First-principles data

monoclinic Bi2Sb3GaTe9 (space group Cm), isolated sheet, 1 layer by rVV10 (remark: doubtful) → electron affinity 4.97 eV
tetragonal intermetallic Mg2Pd9In (space group P4/mmm), neutral vacant Mg site (Va_Mg), 24-atom cell by PBEsol+DMFT → largest lasting moment of a d shell in the paramagnet 0.118 μB, largest instantaneous moment of a d shell 0.660 μB
Fe5Co6Si (space group Immm), (001) surface, 17.7 Å film by GGA-PBEsol → density of states within about 0.2 eV of the Fermi level 0.762 states/eV per atom, spin polarisation near the Fermi level -46.71 %, largest spin moment on one atom 2.933 μB
orthorhombic Sn2SSe2Te (space group Imm2) by MACE-MPA-0 (machine-learned potential) → shear modulus (Hill average) 15.92 GPa, Young's modulus (Hill average) 40.51 GPa, Poisson's ratio (Hill average) 0.272, longitudinal speed of sound in a polycrystal 3.073 km/s, transverse speed of sound in a polycrystal 1.719 km/s, elastic Debye temperature 186.5 K
TiMn2Sb (space group Fm-3m) by GGA-PBEsol → density of states within about 0.4 eV of the Fermi level 0.827 states/eV per atom, spin polarisation near the Fermi level -48.65 %, largest spin moment on one atom 0.604 μB
CdZn2O3 (space group Cc), (010) surface, 15.1 Å film by BEEF-vdW → electron affinity 5.11 eV
triclinic Cd2Zn4SeTe5 (space group P1), neutral vacant Zn site (Va_Zn) (site 1 of 4), 24-atom cell by r²SCAN → mean outward shift of the defect site's first shell of neighbours -0.104 Å, largest shift of a host atom 0.184 Å
trigonal calcium gold indium germanide Ca3AuIn3Ge2 (space group P31m), neutral vacant In site (Va_In), 27-atom cell, from the pure elements by r²SCAN → defect formation energy 1.11 eV
monoclinic intermetallic Fe3Ir8 (100) surface (space group C2/m), 8.1 Å film by GGA-PBEsol → work function 5.14 eV
monoclinic Zn3Cd5Hg2Se2Te8 (space group Pm) by HSE (remark: doubtful: it includes the strain energy of another functional's geometry) → energy of mixing from Cd4HgSeTe4 and Zn4HgSeTe4 in the R3m structure 10.65 meV/atom
monoclinic Sc6ON4 (space group C2/m) by GGA-PBEsol → energy of formation -2.14 eV per atom
MgSc2N (space group P63/mmc), (11-20) surface, 4.8 Å film by HSEsol (remark: doubtful: it includes the strain energy of another functional's geometry) → surface energy 1.51 J/m²